First-principles data

formula & system & method & remark & ordinary weak-field Hall coefficient at 295 K (negative if electron-like) (field along a) [×10⁻¹⁰ m³/C] & ordinary weak-field Hall coefficient at 295 K (negative if electron-like) (field along c) [×10⁻¹⁰ m³/C] & ordinary weak-field Hall coefficient at 295 K (negative if electron-like) (averaged over directions) [×10⁻¹⁰ m³/C] \\
\hline
V$_{2}$GeC MAX phase & r2SCAN structure & r2SCAN + Boltzmann transport with a constant relaxation time & this method missed its lab check on Hall coefficients for a constant mean free path; the mean Hall coefficient's sign depends on the scattering that is assumed & -0.746 & -0.513 & -0.668 \\